Simulation summary

We ran r2SCAN+U on marinite Li2Fe(SO4)2 (at 300 K) and found that its lattice thermal conductivity (a) is 2.6 W/(m K), its lattice thermal conductivity (b) is 2.1 W/(m K) and its lattice thermal conductivity (c) is 2.5 W/(m K). We ran r2SCAN+U on trigonal TiGeMoO6 [No. 163] (at 600 K) and found that its lattice thermal conductivity (a) is 4.5 W/(m K), its lattice thermal conductivity (b) is 4.5 W/(m K) and its lattice thermal conductivity (c) is 4.8 W/(m K). When cubic Ba2ZrNbO6 [No. 225] is calculated with r2SCAN, the electron phonon coupling lambda is 0.19, the three lowest branches share of lambda is 13 %, the superconducting temperature is 0.00 K, the superconducting temperature anisotropic is 0.00 K, the Sommerfeld coefficient with phonon enhancement is 6.4 mJ/(K² mol of formula units) and the states of both spins at Fermi level is 0.23 per eV per atom. When monoclinic LiHoO2 [No. 14] is calculated with r2SCAN, the strongest infrared line is 283 cm-1, the strongest infrared line's intensity is 611 km/mol, the total infrared intensity is 2795 km/mol and the highest polar longitudinal frequency is 708 cm-1. We ran r2SCAN on orthorhombic LiAg3O2 [No. 72] and found that its isochoric specific heat at 298 K is 0.357 J/(g K). We ran r2SCAN on hexagonal SnNb3S6 [No. 182] and found that its electron phonon coupling lambda is 0.38, its three lowest branches share of lambda is 3 %, its superconducting temperature is 0.24 K, its superconducting temperature anisotropic is 0.26 K, its superconducting temperature by McMillan's formula is 0.28 K and its superconducting temperature by Allen and Dynes formula is 0.28 K. When hexagonal LiCaPb [No. 187] is calculated with r2SCAN, the phonon energy below which half of the resistivity at 77 K lies is 7.7 meV. When tetragonal Sm2MgGe2 [No. 127] is calculated with r2SCAN, the rms displacement at 298 K (Sm, c) is 0.075 Å, the rms displacement at 298 K (Sm, perpendicular to c) is 0.076 Å, the rms displacement at 298 K (Mg, c) is 0.115 Å, the rms displacement at 298 K (Mg, perpendicular to c) is 0.095 Å, the rms displacement at 298 K (Ge, c) is 0.077 Å and the rms displacement at 298 K (Ge, perpendicular to c) is 0.081 Å.